| Compound | Symmetry | Case | Method | Remark | Result |
|---|---|---|---|---|---|
| In3Al2P3Sb2 (11-20) surface | R3m | film thickness 6.3 Å | AM05 | doubtful: it includes the strain energy of another functional's geometry | surface energy per unit area 0.56 J/m² |
| Ba4RhO6 | I4/mmm | neutral O vacancy (next to 2 Rh), 33-atom cell | DFT-HSE06 | doubtful: the result may owe much to the strain of another method's geometry | DOS near EF (about ±0.4 eV) 0.203 states/eV per atom |
| rhombohedral BiAlO3 | - | Fe dopant on an Al site, 1 in every 8 substituted | DFT-HSE06 | - | computed largest gap near EF 3.474 eV; computed energy gap between occupied and unoccupied states 3.474 eV; net magnetic moment of the simulation cell (spin only) 5 Bohr magnetons; maximum atom-resolved spin moment 4.202 Bohr magnetons |
| VS2N3Cl2 | P-1 | P dopant on a N site (next to 1 S and 1 V), 16.7% P doping | r²SCAN+D3(BJ) | - | net magnetic moment of the simulation cell (spin only) 2 Bohr magnetons |
| Ag7In2Ga2Sn | Cmmm | - | BEEF-vdW | - | DOS near EF (about ±0.4 eV) 0.315 states/eV per atom |
| RhPtPdSn | Pmmm | neutral Pd-on-Pt antisite, 32-atom cell | DFT-r2SCAN | - | average nearest-neighbor outward relaxation at the defect site -0.001 Å; largest atomic shift in the host crystal 0.013 Å |
| Sr2PdAg3Sb4 | P-4m2 | Ni dopant on an Ag site (5-fold site), 16.7% Ni doping | DFT-r2SCAN | - | DOS near EF (about ±0.4 eV) 0.369 states/eV per atom |
| Al2B5N7 | Cm | neutral N vacancy (site 4 of 4), 42-atom supercell, elemental reference states | DFT-HSE06 | doubtful: it includes the strain energy of another functional's geometry | formation energy 7.75 eV |
| NbFe8Al3 | P3m1 | Si dopant on an Al site (next to 3 Al, 12 Fe and 1 Nb), 1 in every 9 substituted | DFT-r2SCAN | - | cell length a 4.802 Å; cell length c 7.737 Å; doped-site bond distance d_avg, averaged over the 16 nearest neighbours 2.822 Å; ΔV_atom/V_atom -0.428 % |
| Ta2NbW5 | P2/m | Hf dopant on a Ta site (next to 2 Nb, 2 Ta and 4 W), 25% Hf doping | v2-sregTM | - | DOS near EF (about ±0.4 eV) 0.671 states/eV per atom |
| CoNi2Al2 | - | thin film exposing the (10-11) face, film thickness ~9 Å, plane indexed on the ordered lattice, Cu replacing the outermost Al atoms | DFT-HSE06 | - | DOS near EF (about ±0.2 eV) 0.301 states/eV per atom; electron spin polarization in an energy window around EF -17.46 %; maximum atom-resolved spin moment 1.846 Bohr magnetons |
| Zr2GaC | R-3m | - | PET-MAD-S 1.6 (machine-learned potential) | - | Hill shear modulus 82.22 GPa; Young's modulus E in the Hill approximation 202.9 GPa; elastic stiffness coefficient c11 268.9 GPa; elastic stiffness coefficient c12 56.21 GPa; elastic stiffness coefficient c13 58.67 GPa; elastic stiffness coefficient c33 257.9 GPa |
| YNiO3 (001) surface | Pnma | film thickness 5.1 Å | r²SCAN+rVV10 | doubtful: it includes the strain energy of another functional's geometry | surface energy per unit area 1.66 J/m² |
| PdCu8 | - | thin film exposing the (100) face, film thickness ~12 Å, {110}-oriented with respect to the parent cubic axes, Au in place of the outermost Cu | WC | - | work function φ 4.96 eV |
| BaSrZnAl (11-20) surface | R3m | film thickness 6.7 Å | r²SCAN+SOC | - | DOS near EF (about ±0.2 eV) 1.096 states/eV per atom |
| LiSbO3 (11-20) surface | R-3c | film thickness 10.4 Å | DFT-r2SCAN | - | electron affinity 5.96 eV |